{"formula": "a-InGaZnO₄ (cooling rate 3 K/ps)", "case": "Ga atom (bonded to 5 O; 3.41 Å from the defect) at an O vacancy holding one H (charge -1; as H on metal; the missing O was bonded to 1 In, 1 Ga and 1 Zn; nearest metals In at 1.7 Å, Ga at 1.8 Å, Zn at 2.1 Å, Zn at 2.8 Å and Ga at 3.1 Å)", "xc": "HSE06 on r²SCAN geometries", "remark": "such values missed their lab check; a learned potential made the glass; metals trap two of the electrons, and in HSE06 such forms are almost never as stable as charge +1", "quadrupole interaction constant C_Q of the ⁷¹Ga nucleus [MHz]": -19.1}